With r2SCAN, we obtain for V2Mn (I4/mmm, No. 139) a G of 100 GPa and a Young modulus of 214 GPa.
Calculations on AgNOF4 (I4/m, No. 87) with r2SCAN yield a calculated min. direct gap of 2.22 eV.
Calculations on PtHfIrO6 (P42nm, No. 102) with r2SCAN yield a site magnetic moment (max.) of 0.42 μB, a μ0M of 0.11 T and an energy advantage of parallel spin alignment over the best alternative arrangement of 8 meV per magnetic atom.
With r2SCAN, we obtain for Mn2RhIr (P4/mmm, No. 123) a formation energy per atom of -0.4 eV per atom.
Calculations on Cu2Ti2O5 (C2/m, No. 12) with r2SCAN yield an average volume per atom of 11 Å³ per atom.
With r2SCAN, we obtain for GeP2 (Pbam, No. 55) a G of 16 GPa and a Young modulus of 38 GPa.
With r2SCAN+rVV10, we obtain for Au2RuSe3 (Pm) a calculated density of 10.15 g/cm3, an E_compound − E_competing phases of 82 meV atom⁻¹, an energy of cohesion of 3.96 eV per atom and a DOS at the Fermi level of 0.16 per eV per atom.
Calculations on Zn2SiSe4 (I-4, No. 82) with HSE06 yield a formation energy per atom of -0.7 eV per atom.